With PBEsol at r²SCAN's lattice, we obtain for B on Si's site next to F on O's site in alpha-quartz SiO2 (P3221) (charge 0, C1 symmetry, local vibrational mode: the 3rd highest of 5, in a phonon gap) (remark: its lab check passed, but had no case like this) a harmonic wavenumber ν̃ of 916 cm-1.

Calculations on a Hf atom (bonded to 5 O at 2.03 to 2.33 Å and 2 W at 3.04 to 3.18 Å; 2.6 Å into the monoclinic HfO2(010) from the electrode's outer plane) in a stack of monoclinic HfO2(010) between W(110) electrodes with PBEsol ΔSCF on r²SCAN geometries (remark: atoms' shifts narrowly missed their lab check; one small model of the interface; a final state screened by an electron from the metal, up to 1 eV under the poorly screened one; the oxide's binding energies are probably too high) yield a Hf 4f BE shift vs. HfF₄(g) (solid from E_F, gas from E_vac) of -9.24 eV.

Calculations on the reaction HF(g) → F(surface) + 1/2 H2(g) on clean GaN(10-10) surface after uptake of 2.0 F atoms/nm² (A = 0.99 nm² per surface cell) with RPBE//r²SCAN+rVV10 (remark: not checked against measurements) yield an average reaction energy from zero to this coverage of 0.16 eV.

With r²SCAN-D4//ωB97X-D3(BJ), we obtain for dissociative electron attachment to gas-phase RhH(CO) yielding Rh(CO)⁻ + H (remark: not checked against measurements) an E_th (thermochemical, 0 K) of 1.51 eV.

Calculations on the aqueous [VOF₂(HF)(H₂O)₂]⁺ ion (distorted octahedron, spin multiplicity 1) with B3LYP-D4/C-PCM with no outer waters yield a highest harmonic frequency of 3841 cm-1.

Calculations on one Ni atom on suspended single-layer 1T-HfS₂ with a closest-spaced pair of V_S, one per face with rev-vdW-DF2 on r²SCAN+rVV10 geometries (remark: the same calculation in r2SCAN+rVV10 missed its lab check) yield a −ΔE_ads at the most stable site, relative to the free atom of 5.35 eV, a relative energy of the permeation transition state (reference: isolated atom) of -4.10 eV, an energy of the lowest-energy site referenced to the adatom on the pristine sheet of -0.91 eV and an energy relative to an adatom on the pristine sheet at the transition state for passing through of 0.34 eV.

Calculations on the fluorine-on-oxygen substitutional defect in InGaZnO₄ (amorphous) (at an O site originally bonded to Ga at 1.93 Å, Zn at 1.95 Å, Ga at 1.97 Å, Fermi level at the conduction band minimum, against ½F2 and ½O2) with DFT-HSE06 (remark: a learned potential made the glass; not checked against measurements; one site in one model) yield a ΔE_f (charge +1) of -1.68 eV.

With HSE06 ΔSCF on r²SCAN geometries, we obtain for an O atom (of a hydroxyl; neighbours Ga at 1.85 Å (which has 4 O), Ga at 1.94 Å (5 O); H at 1.008 Å; 1.01 Å from the defect) at interstitial H (charge +1; as a hydroxyl; nearest metals Ga at 2.2 Å, Ga at 2.3 Å, Ga at 2.6 Å, Ga at 2.9 Å and Ga at 2.9 Å) in amorphous Ga₂O₃ (a-Ga₂O₃) (remark: a learned potential made the glass; includes a lasting rearrangement of the glass; without the cell's charged background, about 0.2 eV higher per unit of positive charge) an O 1s XPS binding energy shift vs. the mean over O atoms in the defect-free film of 0.75 eV.

Calculations on the reaction HfCpCl3 → Hf(C5H5)Cl2* + Cl* (HfCpCl3 = trichloro(cyclopentadienyl)hafnium) on amorphous TiO2 with 4.1 OH per nm² (1.46 nm² cell) with r²SCAN+rVV10 (remark: one patch of a glass that a learned potential made; the product is barely a minimum) yield a length of the Hf-O bond created by the reaction, measured in the product of 2.14 Å and a length of the Cl-Ti bond created by the reaction, measured in the product of 2.36 Å.

With CCSD(T)//ωB97X-D3(BJ), we obtain for the Se(CF₃)⁺ + Cl + 2e⁻ channel in electron ionization of gaseous Se(CF₃)Cl (remark: not checked against measurements) an E_th (thermochemical, 0 K) of 12.50 eV.

With r²SCAN+rVV10, we obtain for the reaction Hf(NEtMe)4 → Hf(NEtMe)3* + NEtMe* (Hf(NEtMe)4 = tetrakis(ethylmethylamido)hafnium) on amorphous Ta₂O₅ with 4.7 OH/nm² (slab cell with a surface area of 1.27 nm²) (remark: one patch of a glass that a learned potential made; other bonds change too; the slab has a lower form) a d_TS(Hf–O) of the bond formed in the reaction of 2.04 Å, a d_TS(N–Ta) of the bond formed in the reaction of 2.07 Å, a Hf–N separation at the saddle point for the bond that breaks of 2.94 Å and a lower bound on the magnitude of the imaginary vibrational frequency at the transition state of 52 cm-1.

With harmonic transition-state theory on RPBE//rev-vdW-DF2, we obtain for the H-loss step CH₃CH₂CH₃* → CH₃CH₂CH₂* + H* on the ScSi(010) slab (Sc/Si-terminated, bulk cell edges c < a < b) (remark: the program warned about an electronic state) a log10 of the reverse rate constant in s⁻¹ at 300 °C, per site at unit coverages of 1.9 and a log₁₀ of the surface reaction probability per collision from the gas phase at 300 °C of -15.5.

With DFT-PBEsol, we obtain for monoclinic P21/c ZrO₂ with 3.12% anion-site N doping and 1.56% of O sites vacant for charge compensation (constrained to polar-phase (111) (ε_biaxial = 0%), own most stable orientation, Zr₃₂O₆₁N₂ per cell) (remark: not checked against measurements; the monoclinic phase is strongly distorted) an average clamped static dielectric constant of 26.7, an ε_zz(0) at fixed strain, z along the film normal, long axis ≈55° and twofold axis ≈55° from z, z within its acute angle of 25.2, a mean high-frequency relative permittivity of 5.41, a lowest eigenvalue of the clamped static dielectric tensor of 18.8, an intermediate principal value of the clamped static dielectric tensor of 26.5 and a largest principal static dielectric constant at fixed strain of 34.9.

With DFT-r2SCAN, we obtain for Co substituting for Cu at the (211) twin boundary in θ-CuAl2 (substituting for Cu 2.8 Å from the boundary plane, one solute atom per 0.74 nm²) (remark: not checked against measurements) a segregation energy from substitutional solution in the CuAl₂ bulk (negative when the solute is bound) of -0.25 eV.

With HSE06 (partly with r²SCAN force constants) + T-matrix and Boltzmann transport, we obtain for the point defect Co_Al in 2H-AlN (neutral charge state, spin moment 4 μ_B, defect density 1×10²⁰ cm⁻³, within the RTA at 300 K) (remark: the same calculation in r2SCAN missed its lab check; leaves out scattering by the defect's spin or reorientation) a 50% accumulation frequency of the lattice thermal conductivity of 3.3 THz and a phonon mean free path ℓ at which the normalised accumulated κ is 50% of 450 nm.

Calculations on the band of the antisymmetric Si-H stretch of SiH2 bonded to Ge and Si (one mode per cell) at the reacting site after the step Si2H6(g) → Si2H5* + H* (at neighbouring atoms of two dimers in one row (bare Si and bare Ge)) on clean Si(001)-(2×1) surface (A_cell = 2.4 nm²) with r²SCAN+rVV10 (remark: the product may have lower forms) yield a band position (harmonic approximation) of 2210 cm-1, an anharmonic vibrational frequency in the Morse approximation of 2132 cm-1 and a ν̃_harm with H replaced by ²H of 1597 cm-1.

With HSE06 on r²SCAN+rVV10 geometries, we obtain for Al- and F-doped o-HfO₂ (Pca2₁), Al on 6.25% of cation sites and F on 3.12% of anion sites (zero pressure, single Hf₃₀Al₂O₆₂F₂ SQS realization, uniform (no nucleation or domain walls) switching through the tetragonal phase) (remark: the tetragonal structure is distorted) a calculated band gap (at the transition state) of 6.32 eV.

With B2GP-PLYP-D3(BJ)//ωB97X-D3(BJ), we obtain for the gas-phase dissociation RuCpH(CO)2 → RuCp(CO)2 + H (remark: not checked against measurements) a D_0 of 3.19 eV.

Calculations on ZrO₂ (polar orthorhombic Pca2₁) doped with Sc on 6.25% of the cation sublattice and charge-balanced by vacancies on 1.56% of O sites ((001)-oriented film, ε = 0% (biaxial), one Zr₃₀Sc₂O₆₃ special quasirandom structure, monodomain, x1 along the long cell axis, x3 along P referenced to fluorite) with DFT-PBEsol (remark: not checked against measurements) yield a 33 component of the piezoelectric stress tensor e of -1.36 C/m2, a 31 component of the piezoelectric stress tensor e of -1.28 C/m2, a 32 component of the piezoelectric stress tensor e of -1.63 C/m2, a 15 component of the piezoelectric stress tensor e of -0.21 C/m2 and a 24 component of the piezoelectric stress tensor e of 0.75 C/m2.

Calculations on the gas-phase reaction vtms → Si(CH3)2(CHCH2) + CH3 (vtms: vinyltrimethylsilane, SiC5H12) with a collision-limit estimate on r²SCAN-D4//PBE0-D3(BJ) with Lindemann falloff (remark: not checked against measurements) yield a log10 of the upper-bound first-order rate constant (s⁻¹) at 300 °C under 100 Pa of N₂ of -12.5.

With DD-r²SCAN, we obtain for the point defect Liᵢ in baddeleyite-type HfO₂ (M_tot = 1 μ_B at q = 0, M_tot = 0 μ_B at q = -1) (remark: one charge is never the lowest (negative U)) a charge-state transition level (0/-) referenced to the VBM of 5.97 eV and a charge-state transition level (0/-) under the CBM of 0.61 eV.

Calculations on Au ad-cluster of 2 atoms on Ag(111) (not reacted with the substrate) with r²SCAN+rVV10 (remark: this method missed its lab check) yield an energy of the heaped or upright form less the flat-lying form of 1.38 eV.

With optB88-vdW//rev-vdW-DF2, we obtain for Sc(CH₃C(CH₂)CH₃)I2* → ScI₂* + CH₃C(CH₂)CH₃* on the Al/Sc-terminated Al₃Sc(111) surface (remark: this method puts whole depositions too far uphill) a ΔE of reaction with adsorbates at infinite separation of 0.44 eV.

With r²SCAN+rVV10, we obtain for the reaction Si-H + H2O → Si-OH + H2 of one molecule with one Si-H bond in hydrogenated amorphous silicon carbon nitride (SiCN:H) with 39 at.% H (model composition Si₃₆N₂₂C₂₈H₅₄) (scission of one typical 1.49 Å bond, first shell of attacked Si: 1 H + 1 N + 2 C, of departing H: 1 Si) (remark: this method missed its lab check on reaction energies; the glass is a bond-switching model) an E(reacted glass) + E(gas-phase by-product) − E(pristine glass) − E(gas-phase reactant) of -1.01 eV.

Calculations on thermal ALD of Ru on Ru(0001) from Ru(MeCp)2, then O2, then CH3OH (doses: 10 Pa for 2 s then 100 Pa for 10 s then 100 Pa for 10 s, with 5 s purges) with a mean-field microkinetic model on r²SCAN+rVV10//rev-vdW-DF2 (worse than guessing on published processes) (remark: this model missed its lab check; the model has no sink for the precursor's carbon, so any that stays limits growth) yield a lower bound of the atomic layer deposition temperature window, scanned over 50–400 °C of 225 °C.

With r²SCAN+rVV10 with HSE06 band edges, we obtain for interstitial Co in zinc-blende InP (F-43m) (remark: a lower state may be missing; less sure for a partly filled d or f shell; a charge may not be stable) a charge-state transition level (2+/+) referenced to the VBM of 0.24 eV and a charge-state transition level (2+/+) under the CBM of 1.18 eV.

With r²SCAN+rVV10, we obtain for a free-standing (101) film of 8 cation layers cut from polar orthorhombic (Pca21) ZrO2 (polar axis c, with 5 H2O taken up on each face per 37 Å² cell) (remark: not checked against measurements; it may have no barrier to the lower form; only metastable) an effective coordination number (ECoN) of cation layer 1 from the positive polar face of 6.5, an effective coordination number (ECoN) of cation layer 2 from the positive polar face of 6.5, an effective coordination number (ECoN) of cation layer 3 from the positive polar face of 6.6, an effective coordination number (ECoN) of cation layer 4 from the positive polar face of 6.4, an effective coordination number (ECoN) of cation layer 5 from the positive polar face of 6.5 and an effective coordination number (ECoN) of cation layer 6 from the positive polar face of 6.4.

Calculations on a Ga atom (bonded to 5 O; 3.74 Å from the defect) at interstitial H (charge -1; as H on metal; nearest metals Ga at 1.6 Å, Ga at 2.0 Å, Ga at 2.8 Å, In at 3.2 Å and In at 3.2 Å) in amorphous In-Ga oxide (In:Ga = 1:1) with HSE06 on r²SCAN geometries (remark: such values missed their lab check; a learned potential made the glass; usually not the lowest form at this charge) yield a NQCC C_Q for Ga-71 of 19.5 MHz.

Calculations on the gas-phase dissociation HNMe2 → CH2NHMe + H (parent molecule: dimethylamine) with r²SCAN-D4//ωB97X-D3(BJ) (remark: not checked against measurements) yield a D_0 of 3.69 eV.

With harmonic transition-state theory on optB88-vdW//rev-vdW-DF2, we obtain for scission of surface-bound C₂H₅ into surface-bound CH₃ and CH₂ on Co(0001) (remark: the same calculation in rev-vdW-DF2 missed its lab check on barriers) a log10(k_f/s⁻¹) at 200 °C of 3.2, a log10(k_f/s⁻¹) at 300 °C of 5.0, a log10(k_f/s⁻¹) at 400 °C of 6.3 and a log10 of the reverse rate constant in s⁻¹ at 300 °C, per site at unit coverages of 4.6.

With optB88-vdW//rev-vdW-DF2, we obtain for solid molybdenum formation via MoCl₅(g) + 5/2 CH₃CH(CH₃)OH(g) → Mo(s) + 5/2 CH₃C(CH₃)O(g) + 5 HCl(g) (remark: this method missed its lab check, putting depositions too far uphill) a ΔE_rxn (electronic) of 2.75 eV, a free energy change of the reaction at 200 °C, 1 bar of each gas of -0.61 eV, a free energy change of the reaction at 300 °C, 1 bar of each gas of -1.19 eV and a free energy change of the reaction at 400 °C, 1 bar of each gas of -1.76 eV.

With PBE0-D3(BJ), we obtain for gaseous GaMe2Ph a permanent electric dipole moment of 0.04 D, an orbital energy of the HOMO of -7.24 eV, a calculated E_gap (HOMO-LUMO) of 6.11 eV, a vibrational zero-point energy of 424.6 kJ mol⁻¹, a standard entropy S° at 298 K of 433 J/(mol K) and a harmonic vibrational frequency of the most intense IR band of 767 cm-1.